Simulation summary

Task: estimate the r2SCAN+rVV10 result for C$_{12}$H$_{15}$N$_{3}$O$_{4}$ [#1].
Answer: density-of-states mass of conduction electrons 12 m0, N$_{c}$ at room temperature 1e+21 cm⁻³, energy separation to the next conduction band 0.27 eV, hole effective mass 5.8 m0, density-of-states mass m$_{d}$* for holes 7.6 m0 and effective density of states at the valence band edge at room temperature 5.2e+20 cm⁻³

Task: estimate the r2SCAN result for La1 Na2 Pu1 S4 [#10].
Answer: density-of-states mass of conduction electrons 8.7 m0, N$_{c}$ at room temperature 6.4e+20 cm⁻³, splitting between the lowest CB and the next like-spin CB 0.15 eV, energy offset to the CBM of the other spin channel 0.87 eV, hole effective mass 3.6 m0 and density-of-states mass m$_{d}$* for holes 4.3 m0

Q: What does r2SCAN give for Tl2MgF8 [C2/m]?
A: The density-of-states mass of conduction electrons is 0.48 m0, the N$_{c}$ at room temperature is 8.3e+18 cm⁻³, the energy separation to the next conduction band is 2.53 eV, the hole effective mass is 5.6 m0, the density-of-states mass m$_{d}$* for holes is 10 m0 and the effective density of states at the valence band edge at room temperature is 8.2e+20 cm⁻³.

Task: estimate the r2SCAN+rVV10 result for As1 Cl6 Cu1 K2 [#5].
Answer: density-of-states mass of conduction electrons 0.59 m0, N$_{c}$ at room temperature 1.1e+19 cm⁻³, energy separation to the next conduction band 1.44 eV, hole effective mass 1.3 m0, density-of-states mass m$_{d}$* for holes 1.3 m0 and effective density of states at the valence band edge at room temperature 3.5e+19 cm⁻³

Q: What does r2SCAN+rVV10 give for Cs2RbYBr6 [P21/c]?
A: The density-of-states mass of conduction electrons is 3.6 m0, the N$_{c}$ at room temperature is 1.7e+20 cm⁻³, the energy separation to the next conduction band is 0.00 eV, the hole effective mass is 17 m0, the density-of-states mass m$_{d}$* for holes is 15 m0 and the effective density of states at the valence band edge at room temperature is 1.5e+21 cm⁻³.

Task: estimate the r2SCAN+U result for Al1 F5 Mn1 [#63].
Answer: density-of-states mass of conduction electrons 0.64 m0, N$_{c}$ at room temperature 1.3e+19 cm⁻³, splitting between the lowest CB and the next like-spin CB 0.65 eV, hole effective mass 26 m0, density-of-states mass m$_{d}$* for holes 24 m0 and effective density of states at the valence band edge at room temperature 3e+21 cm⁻³

Task: estimate the r2SCAN result for γ-lithium phosphate.
Answer: density-of-states mass of conduction electrons 0.63 m0, N$_{c}$ at room temperature 1.3e+19 cm⁻³, energy separation to the next conduction band 1.08 eV, hole effective mass 7.2 m0, density-of-states mass m$_{d}$* for holes 17 m0 and effective density of states at the valence band edge at room temperature 1.7e+21 cm⁻³

Q: What does r2SCAN+rVV10 give for neptunium pentachloride [#87]?
A: The density-of-states mass of conduction electrons is 14 m0, the N$_{c}$ at room temperature is 1.3e+21 cm⁻³, the splitting between the lowest CB and the next like-spin CB is 0.11 eV, the density-of-states mass m$_{d}$* for holes is 22 m0, the effective density of states at the valence band edge at room temperature is 2.7e+21 cm⁻³ and the spacing between the uppermost valence band and the next one of like spin is 0.20 eV.

Q: What does r2SCAN give for Cu3 S3 Tm1 [#148]?
A: The density-of-states mass of conduction electrons is 2.1 m0, the N$_{c}$ at room temperature is 7.8e+19 cm⁻³, the energy separation to the next conduction band is 0.25 eV, the hole effective mass is 0.70 m0, the density-of-states mass m$_{d}$* for holes is 1.3 m0 and the effective density of states at the valence band edge at room temperature is 3.6e+19 cm⁻³.

Task: estimate the r2SCAN result for ZIS [#121].
Answer: density-of-states mass of conduction electrons 0.22 m0, N$_{c}$ at room temperature 2.5e+18 cm⁻³, energy separation to the next conduction band 1.65 eV, hole effective mass 1.0 m0, density-of-states mass m$_{d}$* for holes 2.1 m0 and effective density of states at the valence band edge at room temperature 7.8e+19 cm⁻³

Q: What does r2SCAN give for Au1 S2 Y1 [#62]?
A: The density-of-states mass of conduction electrons is 2.4 m0, the N$_{c}$ at room temperature is 9.2e+19 cm⁻³, the energy separation to the next conduction band is 0.00 eV, the hole effective mass is 0.87 m0, the density-of-states mass m$_{d}$* for holes is 2.3 m0 and the effective density of states at the valence band edge at room temperature is 8.9e+19 cm⁻³.

Q: What does r2SCAN+rVV10 give for Hg1 O2 Pb1 Tl2 [#11]?
A: The density-of-states mass of conduction electrons is 0.28 m0, the N$_{c}$ at room temperature is 3.6e+18 cm⁻³, the energy separation to the next conduction band is 1.12 eV, the hole effective mass is 0.99 m0, the density-of-states mass m$_{d}$* for holes is 1.9 m0 and the effective density of states at the valence band edge at room temperature is 6.5e+19 cm⁻³.